First-principles data

Compound & Space group & Method & Result \\
\hline
Co2AuTe4 & Fd-3m & r²SCAN & average atomic basin volume of cobalt from Bader analysis 12.4 Å^3; average atomic basin volume of gold from Bader analysis 27.7 Å^3; average atomic basin volume of tellurium from Bader analysis 27.5 Å^3 \\
La3AmO7 & Cmcm & r²SCAN & La 5d orbital occupancy per atom 1.1; normalized first moment of the occupied La 5d projected density of states about the VBM -2.61 eV; La 4f orbital occupancy per atom 0.2; normalized first moment of the occupied La 4f projected density of states about the VBM -1.59 eV; Am 6d orbital occupancy per atom 1.4; normalized first moment of the occupied Am 6d projected density of states about the VBM -3.44 eV \\
SeF & No. 1 & r²SCAN+rVV10 & effective electron mass at 3° to the [110] direction 0.18 mₑ; effective electron mass at 11° to the [1−10] direction 1.1 mₑ; electron m* at 11° relative to the a–b plane normal 11 mₑ \\
TlSbP2S6 & No. 4 & r²SCAN+rVV10 & ⟨q_Bader⟩(Tl) 0.68 e; ⟨q_Bader⟩(Sb) 1.32 e; ⟨q_Bader⟩(P) 1.37 e; ⟨q_Bader⟩(S) -0.79 e \\
Ca2Mg3Ni2 & No. 12 & r²SCAN & Im ε_inter at ħω = 0.5 eV 70; Im ε_inter at ħω = 0.75 eV 44; Im ε_inter at ħω = 1 eV 31; Im ε_inter at ħω = 1.25 eV 24; Im ε_inter at ħω = 1.5 eV 16; Im ε_inter at ħω = 2 eV 13 \\
LaMgAu2Ga2 & No. 164 & r²SCAN & lightness (L*) 74; CIELAB a* 1; CIELAB yellow-blue coordinate b* 0.00; CIELAB chroma C* 2 \\
Zr2PtGa2 & C2/m & r²SCAN & ⟨q_Bader⟩(Zr) 1.53 e; ⟨q_Bader⟩(Pt) -1.78 e; ⟨q_Bader⟩(Ga) -0.63 e \\
Rb6KO4 & No. 186 & HSE06 & calculated electronic band gap 0.25 eV \\
AuGaS2 & No. 9 & r²SCAN & elastic tensor component C46 5.0 GPa \\
Sr2InF7 & No. 14 & r²SCAN & In 5s orbital occupancy per atom 0.4; normalized first moment of the occupied In 5s projected density of states about the VBM -3.92 eV; In 5p orbital occupancy per atom 0.5; normalized first moment of the occupied In 5p projected density of states about the VBM -2.42 eV; F 2p orbital occupancy per atom 5.7; normalized first moment of the occupied F 2p projected density of states about the VBM -1.20 eV \\
Li3PtRh3O8 & No. 166 & r²SCAN & effective mass of electrons 1.20 mₑ \\
CaTi5O11 & Pnma & r²SCAN & average atomic basin volume of calcium from Bader analysis 12.2 Å^3; average atomic basin volume of titanium from Bader analysis 7.0 Å^3; average atomic basin volume of oxygen from Bader analysis 14.0 Å^3 \\
ScAu2Zn2Ga2 & R-3m & r²SCAN & real part ε1 of the complex permittivity for 633 nm light -4.8; dielectric loss factor ε″ at 633 nm wavelength 18 \\
Ca2IrN2 & No. 139 & r²SCAN & average atomic basin volume of calcium from Bader analysis 12.4 Å^3; average atomic basin volume of iridium from Bader analysis 23.7 Å^3; average atomic basin volume of nitrogen from Bader analysis 16.0 Å^3 \\
Y2NiCu2 & C2/m & r²SCAN & average volume per atom 19.0 Å3/atom \\
MgGa2Sn & No. 123 & r²SCAN & average atomic basin volume of magnesium from Bader analysis 7.0 Å^3; average atomic basin volume of gallium from Bader analysis 23.4 Å^3; average atomic basin volume of tin from Bader analysis 28.3 Å^3 \\